[r²SCAN] HfSnSe2Te2, sheet, on the lattice of HfTiSe2Te2: N(E) within ~0.2 eV of EF = 0.159 states/eV per atom
[PBEsol] CoMoS2Se2, sheet, -1.5% uniaxial strain in its plane, at right angles to a shortest lattice vector: N(E) within ~0.2 eV of EF = 0.593 states/eV per atom, spin polarisation in the vicinity of the Fermi level = 52.97 %, maximum local spin moment = 0.702 μ_B
[r²SCAN] Mg2PdAl (space group F-43m): N(E) within ~0.2 eV of EF = 0.238 states/eV per atom, mean magnitude of the group velocity on the Fermi surface = 10.80 10⁵ m/s
[r²SCAN] RhCu3 intermetallic (space group Cmmm, #65), +0.75% biaxial strain in the (001) plane: N(E) within ~0.2 eV of EF = 0.694 states/eV per atom, mean magnitude of the group velocity on the Fermi surface = 4.042 10⁵ m/s
[PBEsol] Cu (space group I4/mmm, #139), at 9 GPa: N(E) within ~0.2 eV of EF = 0.296 states/eV per atom, mean magnitude of the group velocity on the Fermi surface = 10.96 10⁵ m/s, enthalpy difference with respect to the hcp phase = 30.45 meV atom⁻¹
[r2SCAN+rVV10] CoPtNi2Al4 (space group I4/mmm): N(E) within ~0.2 eV of EF = 0.341 states/eV per atom, spin polarisation in the vicinity of the Fermi level = -12.43 %, maximum local spin moment = 1.357 μ_B
[PBE] WRuIr2 intermetallic (space group Pmm2, #25), +1% uniaxial strain along [001]: N(E) within ~0.2 eV of EF = 0.601 states/eV per atom, mean magnitude of the group velocity on the Fermi surface = 4.893 10⁵ m/s, strain energy per atom = 2.224 meV atom⁻¹, uniaxial normal stress (compression negative) = 4.911 GPa
[PBE] Be2Ta3 intermetallic (space group P4/mbm, #127): N(E) within ~0.2 eV of EF = 0.769 states/eV per atom
[LDA] NaGaSeTe (space group P-6m2, #187): N(E) within ~0.2 eV of EF = 0.882 states/eV per atom
[AM05] ThNi2 intermetallic (space group Fd-3m, #227): N(E) within ~0.2 eV of EF = 0.966 states/eV per atom, G_VRH = 48.55 GPa, VRH-averaged elastic modulus E = 131.0 GPa, elastic tensor component C11 = 195.3 GPa, elastic tensor component C12 = 119.1 GPa, elastic tensor component C44 = 57.07 GPa
[PBEsol] C15 ZrMo2 (space group Fd-3m, #227), +1.6% uniaxial strain along [110]: N(E) within ~0.2 eV of EF = 0.550 states/eV per atom, strain energy per atom = 2.431 meV atom⁻¹, uniaxial normal stress (compression negative) = 2.734 GPa
[PBEsol] CoPd3Si4 (space group P4mm): N(E) within ~0.2 eV of EF = 0.245 states/eV per atom
[PBE] beta-Ti: N(E) within ~0.2 eV of EF = 2.300 states/eV per atom, mean magnitude of the group velocity on the Fermi surface = 2.976 10⁵ m/s
[PBE] ordered Si0.5Ge0.5 (space group P6_3/mmc, #194) (remark: doubtful): N(E) within ~0.2 eV of EF = 0.336 states/eV per atom
[PBE] PdTe2 (space group P-3m1), at 3 GPa: N(E) within ~0.2 eV of EF = 0.517 states/eV per atom
[PBEsol] Ge2SbGaTe5 (space group P3m1), +1.5% biaxial strain in the (0001) plane (remark: doubtful): N(E) within ~0.2 eV of EF = 0.248 states/eV per atom